formula & space group & functional & total magnetic moment per atom [μB/atom] \\
\hline
TlPb2Cl2F5 & C2/m, No. 12 & r2SCAN+rVV10 & 0.00 \\
Ni3RhSb8 & P2/m, No. 10 & r²SCAN & 0.00 \\
chalcopyrite copper indium diselenide & - & r2SCAN+rVV10 & 0.00 \\
NbCoGa5 & P4/mmm, No. 123 & r²SCAN & 0.00 \\
KRh2P2 & I4/mmm, No. 139 & vdW-DF3-opt2 & 0.00 \\
SrLuY3Si4 & Pmmn, No. 59 & r²SCAN & 0.00 \\
Th2N2Se & P-3m1, No. 164 & r2SCAN+rVV10 & 0.00 \\
3R-Nb2CS2 & - & r2SCAN+rVV10 & 0.00 \\